compound & space group & functional & theoretical band gap [eV] \\
\hline
VKCl6 & #148 & DD-RSH-CAM & 2.87 \\
B5C2 & #15 & r2SCAN+rVV10 & 3.19 \\